Simulation summary

PBE+D3(BJ) predicts that HfTiS$_{2}$Se$_{2}$ (Cm) (remark: doubtful) has a density of states within about 0.2 eV of the Fermi level of 0.107 states/eV per atom.
PBE predicts that rutile tungsten(IV) oxide has a density of states within about 0.2 eV of the Fermi level of 0.304 states/eV per atom.
PBE+SOC gives the (111) surface of HfIr3 (Pm-3m) (9.1 Å film) a density of states within about 0.2 eV of the Fermi level of 1.031 states/eV per atom.
LDA predicts that ordered Sn$_{0.5}$Ge$_{0.5}$ (100) (Fmmm) (thickness t = 5.5 Å) (remark: doubtful) has a density of states within about 0.2 eV of the Fermi level of 0.469 states/eV per atom.
PBEsol gives the (100) surface of Sr2CuO3 (Immm) (5.3 Å film) a density of states within about 0.2 eV of the Fermi level of 0.287 states/eV per atom.
PBE gives a (001)-oriented surface of vanadium(IV) oxide(R) (thickness t = 4.3 Å) a density of states within about 0.2 eV of the Fermi level of 0.353 states/eV per atom, a spin polarisation near the Fermi level of 98.70 % and a largest spin moment on one atom of 0.824 μB.
WC gives NbW (010) (Cmmm) (thickness t = 4.5 Å) a density of states within about 0.2 eV of the Fermi level of 1.194 states/eV per atom.
PBE predicts that the (100) surface of CaYAgGe (C2/m) (16.6 Å film) has a density of states within about 0.2 eV of the Fermi level of 0.630 states/eV per atom.
revPBE gives the (110) surface of W (Im-3m) (4.5 Å film) a density of states within about 0.2 eV of the Fermi level of 0.994 states/eV per atom.
LDA predicts that an isolated sheet of CuSnO$_{2}$ (P4mm) (1-layer) (remark: doubtful) has a density of states within about 0.2 eV of the Fermi level of 0.243 states/eV per atom.
RPBE gives LaIrSi$_{3}$ (100) (I4mm) (thickness t = 6.4 Å) a density of states within about 0.2 eV of the Fermi level of 0.366 states/eV per atom.
MS2 predicts that an isolated sheet of NbSSe (R3m) (3-layer slab) has a density of states within about 0.2 eV of the Fermi level of 0.871 states/eV per atom.
PBE predicts that a (100) film of PtSi (about 11 Å thick, with Ge for the outermost Si) has a density of states within about 0.2 eV of the Fermi level of 0.312 states/eV per atom.
PW91 predicts that PdPtGeSi (100) (Pmn2$_{1}$) (thickness t = 7.1 Å) has a density of states within about 0.2 eV of the Fermi level of 0.391 states/eV per atom.
r²SCAN+D3(BJ)+SOC predicts that B2 ruthenium monoaluminide (110) (Pm$\bar{3}$m) (thickness t = 8.5 Å) has a density of states within about 0.2 eV of the Fermi level of 0.816 states/eV per atom.
PBEsol predicts that a (010)-oriented surface of iron diantimonide (FeSb$_{2}$) (Pnnm) (thickness t = 12.9 Å) (remark: doubtful) has a density of states within about 0.2 eV of the Fermi level of 0.701 states/eV per atom.
PBE gives TiCoNiSi$_{2}$ (100) (I$\bar{4}$m2) (thickness t = 7.1 Å) a density of states within about 0.2 eV of the Fermi level of 0.862 states/eV per atom.
rev-vdW-DF2 gives an isolated sheet of NbWSe$_{4}$ (C2/m) (1-layer) a density of states within about 0.2 eV of the Fermi level of 0.603 states/eV per atom.
PBE gives a (111)-oriented surface of palladium (Pd) (Fm$\bar{3}$m) (thickness t = 6.7 Å) a density of states within about 0.2 eV of the Fermi level of 2.392 states/eV per atom.
PBE gives Ru$_{2}$CoNi (110) (Pmmm) (thickness t = 8.4 Å) a density of states within about 0.2 eV of the Fermi level of 1.371 states/eV per atom, a spin polarisation near the Fermi level of -8.13 % and a largest spin moment on one atom of 1.293 μB.
LDA gives a slab model of the (110) surface of ScVSi$_{4}$ (thickness t ≈ 8 Å (ordered-cell indices), La substitution at the outermost Sc sites) (remark: doubtful: the cells may differ in a second way, such as a distortion that only some of them made, so their differences needn't come from the stated change) a density of states within about 0.2 eV of the Fermi level of 0.694 states/eV per atom and a largest spin moment on one atom of 0.000 μB.
PBE predicts that PtNi$_{5}$ (110) (Pmmm) (thickness t = 4.2 Å) has a density of states within about 0.2 eV of the Fermi level of 1.889 states/eV per atom, a spin polarisation near the Fermi level of -74.73 % and a largest spin moment on one atom of 0.742 μB.
PBE predicts that the (010) surface of AgCuO2 (C2/m) (7.1 Å film) has a density of states within about 0.2 eV of the Fermi level of 0.735 states/eV per atom.
PBEsol predicts that FeB-type titanium monoboride (001) (thickness t = 9.1 Å) has a density of states within about 0.2 eV of the Fermi level of 0.727 states/eV per atom.
r²SCAN+SOC predicts that face-centered cubic platinum (001) (thickness t = 3.9 Å) has a density of states within about 0.2 eV of the Fermi level of 1.556 states/eV per atom.
LDA gives ε-titanium(II) hydride (101) (thickness t = 12.7 Å) a density of states within about 0.2 eV of the Fermi level of 0.577 states/eV per atom.
SCAN gives PbGeCSi (R3m) a density of states within about 0.2 eV of the Fermi level of 0.057 states/eV per atom.
RPBE predicts that a slab model of the (001) surface of gold (Au) (around 10 Å in thickness) has a density of states within about 0.2 eV of the Fermi level of 0.311 states/eV per atom.
PBEsol gives Mg$_{2}$Cu (010) (Fddd) (thickness t = 4.5 Å) (remark: doubtful) a density of states within about 0.2 eV of the Fermi level of 0.507 states/eV per atom.
PW91 gives L10 NiCu (P4/mmm) (remark: doubtful) a density of states within about 0.2 eV of the Fermi level of 1.118 states/eV per atom.
r2SCAN gives Ti$_{3}$O$_{2}$ (10$\bar{1}$1) (R$\bar{3}$c) (thickness t = 6.3 Å) a density of states within about 0.2 eV of the Fermi level of 0.678 states/eV per atom.
PBEsol gives the (001) surface of MnP-type VAs (Pnma) (9.4 Å film) a density of states within about 0.2 eV of the Fermi level of 0.972 states/eV per atom.